Simulation summary

| Compound | Space group | System | Theory | Remark | Result |
|---|---|---|---|---|---|
| Ba3Sr | C2/m | (100) surface, 9.2 Å film | vdW-DF | - | D(E) averaged from about 0.2 eV below to about 0.2 eV above E_F 1.074 states/eV per atom |
| Cu2PdSn | Pmn21 | neutral Pd-on-Cu antisite (site 2 of 2), 32-atom cell | r2SCAN | - | D(E) averaged from about 0.4 eV below to about 0.4 eV above E_F 0.345 states/eV per atom |
| MgIn₂Ga₉ | P4/mmm, no. 123 | neutral point defect In_Ga (site 1 of 4), 24 atoms per supercell | r2SCAN | doubtful: it relaxed to a cell whose proportions differ from the given one's by over 8% | D(E) averaged from about 0.4 eV below to about 0.4 eV above E_F 0.388 states/eV per atom |
| CoNiCu₄ (010) | Cm, no. 8 | 3.7 Å thick film | EAM (force field) | - | surface formation energy 1.9 J m⁻² |
| magnesium germanium nitride | I4̄2d, no. 122 | - | PBEsol | - | elastic constant C13 135.5 GPa; elastic constant C33 176.1 GPa; elastic constant C44 134.7 GPa; ν_H 0.283; speed of sound (longitudinal, polycrystalline) 7.691 km/s; transverse sound velocity v_t of the polycrystalline aggregate 4.230 km/s |
| Bi₂InS₄I | C2/m, no. 12 | point defect Cl_S (next to 1 Bi and 2 In), substitution level 1/24 | r2SCAN | - | energy of substitution 0.1 eV |
| ScZrIn | - | thin (100)-oriented layer, about 8 Å thick, with lead in place of the outermost indium | HSE06 | - | work function 3.2 eV |
| ZnGa2SnN4 | Pmm2 | neutral Ga vacancy, 32-atom cell, from the pure elements | PBEsol | doubtful | defect formation energy 6.7 eV |